Calculated properties

With r²SCAN+rVV10, from the Fermi surface, we obtain for Cd3Sn (Pm-3m) an average Drude plasma frequency of 9.49 eV.